A Cl atom (bonded to B) of intact adsorbed BCl3 on clean surface of Al<sub>2</sub>O<sub>3</sub> in the amorphous phase (adsorbed at a surface density of 0.90 × 10¹⁴ per cm²) was studied in r²SCAN+rVV10 (remark: one small patch, and a learned potential made the glass; at best metastable, as a reacted form is lower; a bond of the surface opens), where its bond length Cl-B equals 1.79 Å and its height above the adsorbate-free surface's top heavy atom equals 2.2 Å.